[r2SCAN] tetragonal HfInIrRh [I-4m2]: absorption cross section per unit volume of a small sphere in water from 400 to 700 nm = 14 μm²/μm³, absorption cross section per unit volume of a small sphere in water from 700 to 1350 nm = 3.5 μm²/μm³
[r2SCAN] orthorhombic Ir2TaZr [Amm2]: absorption cross section per unit volume of a small sphere in water from 400 to 700 nm = 9.9 μm²/μm³, absorption cross section per unit volume of a small sphere in water from 700 to 1350 nm = 4.2 μm²/μm³
[r2SCAN] trigonal Cr3Mo2V4 [P-3m1]: absorption cross section per unit volume of a small sphere in water from 400 to 700 nm = 8.8 μm²/μm³, absorption cross section per unit volume of a small sphere in water from 700 to 1350 nm = 3.5 μm²/μm³
[r2SCAN] orthorhombic Hf3Ni5 [Cmcm]: absorption cross section per unit volume of a small sphere in water from 400 to 700 nm = 15 μm²/μm³, absorption cross section per unit volume of a small sphere in water from 700 to 1350 nm = 4.0 μm²/μm³
[r2SCAN] orthorhombic AlCa2 [Pnma]: absorption cross section per unit volume of a small sphere in water from 400 to 700 nm = 32 μm²/μm³, absorption cross section per unit volume of a small sphere in water from 700 to 1350 nm = 6.1 μm²/μm³
[r2SCAN] cubic TiS2 [Fd-3m]: absorption cross section per unit volume of a small sphere in water from 400 to 700 nm = 16 μm²/μm³, absorption cross section per unit volume of a small sphere in water from 700 to 1350 nm = 3.7 μm²/μm³
[r2SCAN] Ba3Rh4Zn2 [C2/m]: absorption cross section per unit volume of a small sphere in water from 400 to 700 nm = 16 μm²/μm³, absorption cross section per unit volume of a small sphere in water from 700 to 1350 nm = 4.3 μm²/μm³
[r2SCAN] orthorhombic BaMg2Zn3 [Cmcm]: absorption cross section per unit volume of a small sphere in water from 400 to 700 nm = 15 μm²/μm³, absorption cross section per unit volume of a small sphere in water from 700 to 1350 nm = 4.2 μm²/μm³
[r2SCAN] cubic AlCuPdZr [F-43m]: absorption cross section per unit volume of a small sphere in water from 400 to 700 nm = 16 μm²/μm³, absorption cross section per unit volume of a small sphere in water from 700 to 1350 nm = 5.5 μm²/μm³
[r2SCAN] tetragonal Pt3RuSc4 [I4/mmm]: absorption cross section per unit volume of a small sphere in water from 400 to 700 nm = 24 μm²/μm³, absorption cross section per unit volume of a small sphere in water from 700 to 1350 nm = 5.4 μm²/μm³
[r2SCAN] orthorhombic GdGeMn [Pnma]: absorption cross section per unit volume of a small sphere in water from 400 to 700 nm = 14 μm²/μm³, absorption cross section per unit volume of a small sphere in water from 700 to 1350 nm = 5.0 μm²/μm³
[r2SCAN] NbRh3In2 [P4/mmm]: absorption cross section per unit volume of a small sphere in water from 400 to 700 nm = 15 μm²/μm³, absorption cross section per unit volume of a small sphere in water from 700 to 1350 nm = 4.3 μm²/μm³
[r2SCAN+rVV10] monoclinic PtSb2Sr2 [C2/m]: absorption cross section per unit volume of a small sphere in water from 400 to 700 nm = 17 μm²/μm³, absorption cross section per unit volume of a small sphere in water from 700 to 1350 nm = 6.8 μm²/μm³
[r2SCAN] cubic GaIrSc2 [Fm-3m]: absorption cross section per unit volume of a small sphere in water from 400 to 700 nm = 15 μm²/μm³, absorption cross section per unit volume of a small sphere in water from 700 to 1350 nm = 6.9 μm²/μm³
[r2SCAN] monoclinic Al3Cu2Y2 [C2/m]: absorption cross section per unit volume of a small sphere in water from 400 to 700 nm = 17 μm²/μm³, absorption cross section per unit volume of a small sphere in water from 700 to 1350 nm = 5.2 μm²/μm³
[r2SCAN] rhombohedral AgAlAu4Mg2 [R-3m]: absorption cross section per unit volume of a small sphere in water from 400 to 700 nm = 10 μm²/μm³, absorption cross section per unit volume of a small sphere in water from 700 to 1350 nm = 2.8 μm²/μm³